Simulation summary

Calculations on orthorhombic BaNiSi (barium nickel silicide) (Cmce) with r2SCAN yield an absorption of a small sphere in water (400 to 700 nm) of 24 μm²/μm³ and an absorption of a small sphere in water (700 to 1350 nm) of 5.7 μm²/μm³.
With r2SCAN, we obtain for orthorhombic Ba₂Ag₅Al₄Ge (barium silver aluminum germanide) (Amm2) an absorption of a small sphere in water (400 to 700 nm) of 13 μm²/μm³ and an absorption of a small sphere in water (700 to 1350 nm) of 4.6 μm²/μm³.
Calculations on rhombohedral AgPdSe₂ (silver palladium selenide) (R3m) with r2SCAN yield an absorption of a small sphere in water (400 to 700 nm) of 28 μm²/μm³ and an absorption of a small sphere in water (700 to 1350 nm) of 9.0 μm²/μm³.
With r2SCAN, we obtain for Y3Cu2Al9 (Immm) an absorption of a small sphere in water (400 to 700 nm) of 11 μm²/μm³ and an absorption of a small sphere in water (700 to 1350 nm) of 4.0 μm²/μm³.
Calculations on orthorhombic Ni₅ZnB₂ (nickel zinc boride) (Immm) with r2SCAN yield an absorption of a small sphere in water (400 to 700 nm) of 18 μm²/μm³ and an absorption of a small sphere in water (700 to 1350 nm) of 4.6 μm²/μm³.
Calculations on Zr2Pd9Te (P4/mmm) with r2SCAN yield an absorption of a small sphere in water (400 to 700 nm) of 10 μm²/μm³ and an absorption of a small sphere in water (700 to 1350 nm) of 3.6 μm²/μm³.
Calculations on tetragonal intermetallic VRuAu (P4/nmm) with r2SCAN yield an absorption of a small sphere in water (400 to 700 nm) of 8.5 μm²/μm³ and an absorption of a small sphere in water (700 to 1350 nm) of 3.4 μm²/μm³.
With r2SCAN, we obtain for rhombohedral Li₄Y₃ThS₈ (lithium yttrium thorium sulfide) (R-3m) an absorption of a small sphere in water (400 to 700 nm) of 0.72 μm²/μm³ and an absorption of a small sphere in water (700 to 1350 nm) of 3.5 μm²/μm³.